Within MS1, BaPb4S4Te [Imm2, orthorhombic] is found to have a me* of 0.38 m₀.
Within r²SCAN, InAl4Sb5 [Imm2] (remark: doubtful) is found to have a me* of 0.29 m₀.
Within GFN1-xTB (tight binding), SiGe3C4 [Amm2] is found to have a me* of 0.33 m₀.
A sheet of Th2S2SeH2 [R-3m] (2 layers) was studied in HSEsol, where its me* equals 0.50 m₀.
Pb3S2Te3Zn2 [Cm, monoclinic] was studied in r2SCAN+rVV10, where its me* equals 0.27 m₀.
SnCd2HgSe4 (tin cadmium mercury selenide) [I-4, tetragonal] was studied in PBEsol, where its me* equals 0.27 m₀.
Within rVV10, CoCl3 (cobalt chloride) [C2/m, monoclinic] is found to have a me* of 1.81 m₀.
A sheet of CoI3 [R-3] (3 layers) was studied in r²SCAN (remark: doubtful), where its me* equals 6.05 m₀.
At2Pb [P63mc, hexagonal] was studied in HISS+SOC, where its me* equals 0.12 m₀.
LaYTa2O8 (lanthanum yttrium tantalum oxide) [C2, monoclinic] was studied in SOGGA11, where its me* equals 1.71 m₀.
A sheet of SnSe [P21/m] (1 layer) was studied in HISS (remark: doubtful: the cells may differ in a second way, such as a distortion that only some of them made, so their differences needn't come from the stated change), where its me* equals 0.12 m₀.
A nanosheet of Hf5S7Se3 [Cm, monoclinic] (1 layer thick) was studied in rVV10 (remark: doubtful), where its me* equals 0.42 m₀.